Task: estimate the PBEsol result for CdSiMoO₆ [#149] (+1.2% uniaxial strain along [1-100]).
Answer: mean transverse strain -0.447 %

Task: estimate the r²SCAN result for RuTiO₃ [#161] (-1% uniaxial strain along [0001]).
Answer: mean transverse strain 0.513 %

Q: What does PBE give for Bi₈Se₃S [#156] (+2.4% uniaxial strain along [0001])?
A: The mean transverse strain is -0.678 %.

Q: What does PBEsol give for Co4GeSi3 [R3] (+1% uniaxial strain along [0001])?
A: The mean transverse strain is -0.281 %.

Task: estimate the r²SCAN result for Mo₂Zr₂C₃Si [#186] (+0.75% uniaxial strain along [1-100]).
Answer: mean transverse strain -0.210 %

Q: What does PBEsol give for Al₄Ga₄P₇As [#156] (-0.5% uniaxial strain along [0001])?
A: The mean transverse strain is 0.097 %.

Task: estimate the PBE result for NiFeMn [#107] (+0.75% uniaxial strain along [001]) (remark: not the ground state).
Answer: mean transverse strain -0.209 %

Q: What does PBE give for Ni₂PdCo₂Fe₅ [#123] (+0.75% uniaxial strain along [001])?
A: The mean transverse strain is -0.312 %.

Q: What does PBEsol give for antiferrodistortive TiSrO₃ (+1.5% uniaxial strain along [001])?
A: The mean transverse strain is -0.425 %.

Q: What does PBE give for α-MoSi₂ [#139] (+1.6% uniaxial strain along [110])?
A: The mean transverse strain is -0.202 %.

Q: What does PBEsol give for Mn₂Ti Laves phase (-3% uniaxial strain along [1-100])?
A: The mean transverse strain is 1.194 %.

Task: estimate the PBEsol result for V2Co3Cu3 [C2/m] (-1.5% uniaxial strain along [001]) (remark: doubtful).
Answer: mean transverse strain 0.572 %

Q: What does PBEsol give for LuYO₃ [#156] (+2.4% uniaxial strain along [0001])?
A: The mean transverse strain is -0.565 %.

Task: estimate the PBEsol result for GaIn₅P₆ [#156] (+0.75% uniaxial strain along [0001]).
Answer: mean transverse strain -0.175 %

Task: estimate the PBEsol result for LaYO3 [P3m1] (+2% uniaxial strain along [11-20]).
Answer: mean transverse strain -0.796 %

Q: What does PBEsol give for Zr3Mo4CrN8 [P3m1] (-0.8% uniaxial strain along [0001]) (remark: doubtful)?
A: The mean transverse strain is 0.244 %.